Simulation summary

r2SCAN+rVV10 run on Nb2S3Se (P3m1), at p = 1.5 GPa finished: density of states within about 0.2 eV of the Fermi level = 0.856 states/eV per atom
SCAN run on LiMg7 (P-6m2), (0001) biaxial strain, ε∥ = -1.5%, ε⊥ = 0 finished: density of states within about 0.2 eV of the Fermi level = 0.352 states/eV per atom
PBE run on Nb2Ta4N3 (Cm), (001) biaxial strain, ε∥ = +2%, ε⊥ = 0 finished: density of states within about 0.2 eV of the Fermi level = 0.390 states/eV per atom
LAK run on C15 Al2Y finished: density of states within about 0.2 eV of the Fermi level = 0.514 states/eV per atom
vdW-DF2 run on Zr4C3N (R-3m), biaxial ε∥ = -1.5%, (0001) plane finished: density of states within about 0.2 eV of the Fermi level = 0.180 states/eV per atom, energy relative to the unstrained cell = 8.884 meV/atom, mean in-plane stress, positive in tension = -7.105 GPa
r2SCAN run on Hf4CN3 (C2/m), biaxial ε∥ = +3%, (001) plane finished: density of states within about 0.2 eV of the Fermi level = 0.268 states/eV per atom
revPBE run on RbBi2 (Fd-3m), -1% biaxial strain in the (001) plane (remark: doubtful: the k-mesh, or the interpolation on it, may be too coarse) finished: density of states within about 0.2 eV of the Fermi level = 0.662 states/eV per atom
revPBE run on HgRu2Si (P4/mmm) finished: density of states within about 0.2 eV of the Fermi level = 1.065 states/eV per atom, mean Fermi velocity = 3.167 10⁵ m/s
RPBE run on FeCrSi2 (P21) finished: density of states within about 0.2 eV of the Fermi level = 0.818 states/eV per atom, spin polarisation near the Fermi level = -7.50 %, largest spin moment on one atom = 0.591 μB
PBEsol run on Sn2PbAu2Zn (R3m) finished: density of states within about 0.2 eV of the Fermi level = 0.379 states/eV per atom
PBE run on Ge-II finished: density of states within about 0.2 eV of the Fermi level = 0.408 states/eV per atom, mean Fermi velocity = 13.20 10⁵ m/s
PBE run on NbTaAsP (Imm2), +1% strain applied along the [100] axis (remark: doubtful) finished: density of states within about 0.2 eV of the Fermi level = 0.149 states/eV per atom
BLYP run on rock-salt TiN (Fm-3m) finished: density of states within about 0.2 eV of the Fermi level = 0.458 states/eV per atom, mean Fermi velocity = 6.550 10⁵ m/s
LDA (VWN) run on MoNbS4, freestanding sheet finished: density of states within about 0.2 eV of the Fermi level = 0.490 states/eV per atom
rev-vdW-DF2 run on PtZrSe4 (P2/m), at p = 1.5 GPa finished: density of states within about 0.2 eV of the Fermi level = 0.120 states/eV per atom
r2SCAN run on IrNb (Pmma) finished: density of states within about 0.2 eV of the Fermi level = 0.908 states/eV per atom